{"compound": "YTi5N4", "space_group": "C2/m", "system": "(11-2) surface", "method": "r2SCAN meta-GGA", "surface energy per unit area [J m-2]": 1.50}
{"compound": "Ni2HfSb", "space_group": "P63/mmc", "system": "(10-13) surface, no spin", "method": "r2SCAN+rVV10", "workfunction [eV]": 4.41}
{"compound": "SrAu9Zn2", "space_group": "I41/amd", "system": "(110) surface", "method": "RPBE", "DFT (RPBE) adsorption energy for H* [eV]": -0.026, "adsorption energy of CO calculated with the RPBE functional [eV]": -0.29, "RPBE adsorption energy of H relative to that of CO [eV]": 0.27}
{"compound": "Sr3Ga4", "space_group": "Immm, orthorhombic", "method": "r2SCAN meta-GGA", "average volume per atom [Å3/atom]": 28.8}
{"compound": "Cu2MgO4", "space_group": "I41/amd, tetragonal", "method": "HSE06 hybrid DFT", "computed minimum direct energy gap [eV]": 2.71}
{"compound": "HfWRe(110)", "space_group": "I4mm, tetragonal", "method": "r2SCAN meta-GGA", "workfunction [eV]": 4.44}
{"compound": "CdHf4N3", "space_group": "P63/mmc, hexagonal", "method": "HSE06 hybrid DFT", "computed energy gap [eV]": 0.00}
{"compound": "SrGa2Sb2(10-14)", "space_group": "R-3m, rhombohedral", "method": "r2SCAN meta-GGA", "surface energy per unit area [J m-2]": 0.32}